DFT results

Compound, Symmetry, Case, Functional, Remark, Result
monoclinic BiSbTe3, P2/m, "Cu dopant on a Sb site (Cu_Sb), ordered alloy", HSE, a further charge may be stable; this method missed its lab check, most positive thermodynamically stable charge state 0.00 e; lowest thermodynamically stable charge state -2 e
"an SnS-type monolayer of Ge2SSe (Ge and S above, Ge and Se below)", -, "uniform polarization reversal at fixed lattice, s is the path length over all atoms", r2SCAN+rVV10, not checked against measurements, polar displacement of the metal atoms along the armchair direction at s = 0.23 Å 0.51 Å; polar displacement of the metal atoms along the armchair direction at s = 0.44 Å 0.36 Å; polar displacement of the metal atoms along the armchair direction at s = 0.71 Å 0.16 Å; polar displacement of the metal atoms along the armchair direction at s = 0.9 Å 0.05 Å; polar displacement of the metal atoms along the armchair direction at s = 1.12 Å -0.05 Å; polar displacement of the metal atoms along the armchair direction at s = 1.35 Å -0.19 Å
monoclinic HfO2, P21/c, "In on Hf's site next to Nb on Hf's site, net spin 0 μB at charge 0 and 1 μB at charge -1", HISS, "such barriers missed their lab check, and real ones can be far lower", "electron capture barrier E_b (classical, CCD, initial charge state q = 0) 0.34 eV; ΔE_b for e⁻ capture (Marcus), initial charge state 0 0.34 eV"
amorphous Ga-Zn oxide (Ga:Zn = 5:1), -, "O atom (bonded to 4 Ga; 3.88 Å from the defect) at an O vacancy holding two H (charge 0; as two H on metals; the missing O was bonded to 3 Ga; nearest metals Ga at 1.8 Å, Ga at 2.1 Å, Ga at 2.2 Å, Ga at 3.1 Å and Zn at 3.4 Å)", LAK on r2SCAN geometries, such values missed their lab check; a learned potential made the glass, nuclear quadrupole coupling constant C_Q of ¹⁷O -1.58 MHz
"SiH3N(CH3)2/C54-TiSi2(111) (Si termination, CH3 precoverage 8.8 nm⁻²)", -, periodic surface cell of 1.36 square nanometres, r2SCAN+rVV10//rev-vdW-DF2, "may include a further rebuilding of the surface; a rough estimate, and no saddle", "E_barrier for adlayer penetration, from the gas phase 0.83 eV"
adsorbate-free GaSb(110), -, "etch step *SbH2 + *SbH → *Sb + SbH3(g) (SbH3 forming from SbH2 and a neighbouring SbH; once the site has reacted with 3 HBr), lateral cell size: 1.58 nm²", HSE06-D3(BJ)//r2SCAN+rVV10, "its k-points omit Γ, so the gap may be too wide; the path doesn't form the gaseous product", calculated transition-state bandgap of the thin slab with surface states 0.71 eV
dissociation of adsorbed Al(CH3)3 into adsorbed Al(CH3)2 and CH3 on Al-terminated RuAl(100) with 5.6 preadsorbed Cl atoms per nm², -, periodic surface cell of 1.07 square nanometres, RPBE//rev-vdW-DF2, this method puts whole depositions too far uphill; the search may have missed a lower arrangement of the layer, "reaction energy relative to isolated adsorbed species, without coadsorbate interactions -0.39 eV"
Mo(110) (clean surface), -, "surface Mo atom (bonded to 10 Mo, and to 2 O of the adsorbate; 0.1 Å above the adsorbate-free surface's top heavy atom) beside intact adsorbed SO2, coverage 0.89 × 10¹⁴ cm⁻²", RPBE ΔSCF on r2SCAN+rVV10 geometries, "at best metastable, as a reacted form is lower", "Mo 3d5/2 binding energy (referenced to the Fermi level, calibrated to one measured line) 227.94 eV; ΔE_B(Mo 3d5/2) relative to the substrate line 0.05 eV"